First-principles data

| formula | symmetry | system | theory | remark | result |
|---|---|---|---|---|---|
| HfIn2 | - | (001) film, about 13 Å thick, with Zn for the outermost In | r2SCAN meta-GGA | - | density of states within about 0.2 eV of the Fermi level 0.487 states/eV per atom |
| cubic HfNbMn2 (110) | Fm-3m, cubic | film 6.5 angstroms in thickness | DFT (PBEsol) | - | density of states within about 0.2 eV of the Fermi level 1.055 states/eV per atom; spin polarisation near the Fermi level -40.29 %; largest spin moment on one atom 1.940 μB |
| D023 MgAg3 | I4/mmm, tetragonal | - | DFT (PBEsol) | - | density of states within about 0.2 eV of the Fermi level 0.240 states/eV per atom |
| Co | - | (0001)-oriented film, thickness ≈ 10 Å, Fe substituted for the outermost Co | DFT-LDA | - | density of states within about 0.2 eV of the Fermi level 1.226 states/eV per atom; spin polarisation near the Fermi level -27.23 %; largest spin moment on one atom 2.287 μB |
| MgCu2In | Fm-3m | - | r2SCAN meta-GGA | - | density of states within about 0.2 eV of the Fermi level 0.203 states/eV per atom; mean Fermi velocity 13.13 10⁵ m/s |
| Ti2In5 | - | (100)-oriented film, slab thickness of about 10 Å | HSE12s | doubtful: the cells may be in different spin or electronic states, so their differences needn't come from the stated change | density of states within about 0.2 eV of the Fermi level 0.614 states/eV per atom |
| rhombohedral FeIr2Pd (11-20) | R3m, rhombohedral | film 8.1 angstroms in thickness | r2SCAN meta-GGA | - | density of states within about 0.2 eV of the Fermi level 0.905 states/eV per atom; spin polarisation near the Fermi level 20.83 %; largest spin moment on one atom 3.266 μB |
| AuCu3-type YbIn3 (111) | - | film 10.5 angstroms in thickness | r2SCAN+SOC | doubtful | density of states within about 0.2 eV of the Fermi level 2.323 states/eV per atom |
| AuSn5Sb4 | I4/mmm | (100) surface, 8.5 Å film | SG4 | doubtful | density of states within about 0.2 eV of the Fermi level 0.454 states/eV per atom |
| Sc2CoGa | - | (110)-oriented film, slab thickness of about 9 Å | HSEsol | not the ground state | density of states within about 0.2 eV of the Fermi level 0.267 states/eV per atom; spin polarisation near the Fermi level -20.12 %; largest spin moment on one atom 1.779 μB |
| hexagonal InSn (11-20) | P-6m2, hexagonal | film 4.9 angstroms in thickness | HSE12 | doubtful | density of states within about 0.2 eV of the Fermi level 0.513 states/eV per atom |
| Ca3Zn2Ga | P-3m1 | (10-10) surface, 13.3 Å film | BEEF-vdW | - | density of states within about 0.2 eV of the Fermi level 0.750 states/eV per atom |